Computed values

When Au substituting for Ag in LuAgSn in P-62m (11.1% Au) is calculated with HSE12, the density of states N(E) averaged over approximately EF ± 0.4 eV is 0.107 states/eV per atom. We ran optB88-vdW on HgGe2S2 (11-20) in R-3m (7.1 Å thick film) and found that its workfunction is 4.24 eV. We ran HSE06 on a neutral Ga monovacancy in TiIrRhGa in I-4m2 (32-atom supercell) and found that its density of states N(E) averaged over approximately EF ± 0.4 eV is 0.270 states/eV per atom. When Zn incorporated on the Fe sublattice in Mg2Fe3P in R-3m (1 of 12 replaced) is calculated with r2SCAN (remark: not the ground state), the density of states N(E) averaged over approximately EF ± 0.4 eV is 0.608 states/eV per atom, the degree of spin polarisation around EF is -36.62 %, the M_tot per cell is 23.75 μ_B and the maximum site-projected spin moment is 2.486 μ_B. When PdFeCu3Ni2 in P1 is calculated with BEEF-vdW, the density of states N(E) averaged over approximately EF ± 0.4 eV is 0.774 states/eV per atom, the degree of spin polarisation around EF is -50.05 % and the maximum site-projected spin moment is 2.886 μ_B. We ran PET-MAD-S 1.6 (machine-learned potential) on Nb3Ru4Al (1 1 0) in P4/mmm (8.7 Å thick film) and found that its surface energy σ is 2.26 J/m2. We ran MACE-MPA-0 (machine-learned potential) on a neutral Mn vacancy (3-fold site) in Mn3ZnC2 in P63/mmc (48-atom cell, from the pure elements) and found that its formation enthalpy is 2.01 eV. When Ba3Sr2Ca in Pm is calculated with HSE06, the density of states N(E) averaged over approximately EF ± 0.4 eV is 1.337 states/eV per atom, the G_Hill is 5.58 GPa, the Young's modulus (Voigt–Reuss–Hill average) is 14.06 GPa, the highest Γ-point phonon frequency of the simulation cell is 96.85 cm⁻¹, the mixing enthalpy with respect to P-62m Ba5Ca and P-62m Sr5Ca is 1.081 meV per atom and the Voigt-Reuss-Hill Poisson ratio ν_VRH is 0.259. We ran MACE-MPA-0 (machine-learned potential) on Sc2Al3Ge2 in C2/m (remark: without LO-TO splitting) and found that its highest phonon wavenumber at q = 0 (without LO–TO splitting) is 307 cm⁻¹. We ran DD-RSH-CAM on Cl incorporated on the I sublattice in NaH4O2I in P-1 (1 of 6 replaced) and found that its calculated largest gap near EF is 6.778 eV and its calculated HOMO-LUMO gap is 6.778 eV. When Ca2HFBr2 in P-4m2 is calculated with HSE06+D3(BJ), the V/N is 18.8 Å3/atom. When Sb incorporated on the Te sublattice in Pb3S2Te in P-1 (1 of 4 replaced) is calculated with PET-MAD-S 1.6 (machine-learned potential), the substitution energy is 1.10 eV. When a neutral Sr interstitial in SrRuAlO6 in P312 (27-atom supercell) is calculated with r2SCAN, the M_tot per cell is 5 μ_B and the maximum site-projected spin moment is 1.010 μ_B. We ran MACE-MPA-0 (machine-learned potential) on Fe3Co3Ga2 in Pmmm and found that its bulk modulus B0 is 184 GPa. We ran rVV10 on a 2D form of SbSe2 in P-3m1 (N = 3 layers) and found that its workfunction is 5.61 eV. We ran optB86b-vdW on a neutral Al interstitial in Hf2AlN in R-3m (pure-element reservoirs, 28-atom supercell) (remark: doubtful: it includes the strain energy of another functional's geometry) and found that its formation enthalpy is 2.26 eV. We ran r2SCAN on Sr substituting for Ba in BaRhIrSn2 in I-4m2 (1 in 5) and found that its unit-cell edge length a is 4.477 Å, its lattice parameter c is 11.90 Å, its average bond length at the dopant site (16 nearest neighbors) is 3.634 Å and its change in cell volume per atom is -1.485 %. We ran PBEsol on Pb incorporated on the Ta sublattice in Ba2LaTaO6 in R-3 (1 of 4 replaced) and found that its M_tot per cell is 1 μ_B and its maximum site-projected spin moment is 0.123 μ_B. When SrHg3 in P63/mmc is calculated with LDA, the density of states N(E) averaged over approximately EF ± 0.4 eV is 0.439 states/eV per atom. When BaTa2O6 in P4/mmm is calculated with HSE06, the calculated largest gap near EF is 3.657 eV and the calculated HOMO-LUMO gap is 3.657 eV. In experiments on BaTa2O6 (orthorhombic), the band gap is 4.1 eV. When Y5Ge4 in C2/m is calculated with optB88-vdW, the density of states N(E) averaged over approximately EF ± 0.4 eV is 0.607 states/eV per atom. We ran PBEsol on the (010) surface of Cd4ZnS4Te in Imm2 (8.3 Å film) and found that its conduction band minimum below the vacuum level is 4.20 eV. When Cs6OTe2 in P-3 is calculated with DD-RSH-CAM, the calculated largest gap near EF is 3.309 eV and the calculated HOMO-LUMO gap is 3.309 eV. We ran r²SCAN+rVV10 on a neutral Ni monovacancy (next to 9 Co and 3 Ni) in Co13Ni3 in Amm2 (32-atom supercell) and found that its density of states N(E) averaged over approximately EF ± 0.4 eV is 0.814 states/eV per atom, its degree of spin polarisation around EF is -68.06 %, its M_tot per cell is 50.43 μ_B and its maximum site-projected spin moment is 1.946 μ_B.